Computed values

According to r²SCAN+rVV10, Ti5Te4(110) [I4/m] grown on Ba2NF(10-14) [R-3m] has a shortest distance across the interface of 1.81 Å and a potential step due to the interface dipole of 2.57 eV. According to r²SCAN with HSE06 band edges, the AuCu3/Si(111) interface (remark: this method failed its lab check) has a φ_Bn of 0.80 eV and a φ_Bp of 0.32 eV. According to r2SCAN meta-GGA, Ni2Si on Si(001), with segregated N has a γ_int of 1.00 J/m2. At the r²SCAN+rVV10 with HSE06 band edges level, I-42d AgGaS2(110) on P63/mmc Zr2N2S(0001) shows a valence band offset (film relative to the substrate) of 0.09 eV and a conduction band offset (film relative to the substrate) of 0.93 eV. According to r²SCAN+rVV10 with HSE06 band edges, PdCoO2(0001) [R-3m] on top of MoSe2(0001) [P63/mmc] (remark: this method failed a lab check: a barrier's change between two metals on one substrate) has a φ_Bn of 0.51 eV and a φ_Bp of 0.89 eV. At the r²SCAN+rVV10 level, Rh(111) on a Ti2N(111) (anti-rutile structure) substrate (remark: this method failed its lab check) shows a W_sep of 4.38 J/m2, a work of adhesion (limited to the metal's work of cohesion) of 4.38 J/m2 and an equilibrium contact angle of 50 deg. At the r2SCAN meta-GGA level, the Pd host with B solute at T = 450 K shows a grain-boundary segregation free energy ΔG_seg of -0.289 eV, a GB segregation energy at the energetically preferred site of -0.558 eV and a misfit volume ΔV of 8.963 Å³. At the a dielectric-dependent hybrid+SOC level, a KNbO3/SrHf0.5Zr0.5O3 heterostructure, coherently strained to (001)-oriented NdScO3 shows a valence band offset (first layer relative to the second layer) of 0.540 eV, a calculated bandgap of the first layer of 2.856 eV and a calculated bandgap of the second layer of 6.088 eV. According to r²SCAN with HSE06 band edges, Ho on AlAs(110) (remark: this method failed a lab check: a barrier's change between two contacts on one III–V crystal; this method failed a lab check: a barrier's change between two nitrides or other such compounds on Si or Ge; 4f levels left out) has a φ_Bn of 0.80 eV and a φ_Bp of 1.19 eV. At the r²SCAN+rVV10 level, Al(111) on a Mo2N(001) (anti-anatase structure) substrate shows an equilibrium interfacial distance d_0 of 1.87 Å. At the r²SCAN+rVV10 level, CoPt(100) [P4/mmm] grown on AlP(110) [F-43m] (remark: this method failed a lab check: work of separation) shows a W_sep of 2.83 J/m2. According to r²SCAN+rVV10, I41/amd YSi2(001) on R3m BaTiO3(11-20) has a shortest distance across the interface of 1.69 Å and a potential step due to the interface dipole of 0.94 eV. According to r²SCAN+rVV10 with HSE06 band edges, monolayer ZrSe2 stacked on monolayer HfS2 (remark: this method failed a lab check: barrier for holes) has a valence band offset (bottom layer relative to the top layer) of -0.873 eV. According to r2SCAN meta-GGA, the ScGe/Ge(110) interface has a γ_int of 0.75 J/m2. According to r²SCAN+rVV10 with HSE06 band edges, CuZn(110) on BeO(11−20) (wurtzite structure) has a φ_Bn of 5.30 eV. At the r²SCAN+rVV10 level, NiAl(110) on a GeO2(110) (rutile structure) substrate (remark: this method failed its lab check) shows a W_sep of 1.43 J/m2, a work of adhesion (limited to the metal's work of cohesion) of 1.43 J/m2 and an equilibrium contact angle of 107 deg.